compound  symmetry  system  theory  average displacement of first-nearest-neighbor atoms away from the defect site [Å]  largest displacement of a host atom [Å]
trigonal Mg₆La₂Si₃  #157  neutral Si-on-Mg antisite defect (7-fold site), 66-atom supercell  DFT (r2SCAN)  -0.070  0.194
triclinic K₂SnSe₃  #2  neutral K vacancy (6-fold site), 36-atom supercell  hybrid DFT (HSE06)  0.016  0.754